Computed values

Calculations on a Ga atom (with a share of the trapped electrons; neighbours O at 1.87, 1.87 and 1.88 Å; nearest metal In at 2.66 Å; 1.64 Å from the defect) at an O vacancy (charge 0; the missing O was bonded to 2 In and 2 Ga; nearest metals Ga at 1.6 Å, In at 1.8 Å, In at 2.5 Å, Ga at 2.8 Å and Zn at 2.9 Å) in amorphous In-Ga-Zn-O (In:Ga:Zn = 2:3:1) with LAK on r2SCAN geometries (remark: such values missed their lab check; a learned potential made the glass; the sign means little, as η is near 1) yield a ⁷¹Ga NMR quadrupolar coupling parameter C_Q of -17.9 MHz and an asymmetry parameter of the nuclear quadrupole interaction of 0.86.